Simulation summary

According to optB86b-vdW, TiGe3Te8 (space group P2) (remark: doubtful: it includes the strain energy of another functional's geometry) has an energy of mixing from GeTe2 and TiTe2 in the Pbcn structure of 22.48 meV/atom.